{"compound": "alpha-aluminum oxide", "system": "Zn on the Al site neighboring a H interstitial, charge +1, spin 1/2, about C1 symmetry, nucleus: Al with 6 O at 1.84 to 1.95 Å, 1.93 Å from the atom with the most spin", "method": "PBEsol on HSE06 geometries", "remark": "the sign means little, as η is near 1", "²⁷Al nuclear quadrupole coupling constant (NQCC) [MHz]": 2.47}
{"compound": "wurtzite AlN", "space_group": "P63mc", "system": "Fe on Al's site, charge +1, spin 2, about C3v symmetry, nucleus: Al with 4 N at 1.89 to 1.90 Å, 4.36 Å from the atom with the most spin, mean of 3 alike", "method": "r2SCAN on HSE06 geometries", "²⁷Al nuclear quadrupole coupling constant (NQCC) [MHz]": 1.95, "net unpaired spin inside the atomic Voronoi polyhedron [electrons]": 0.000}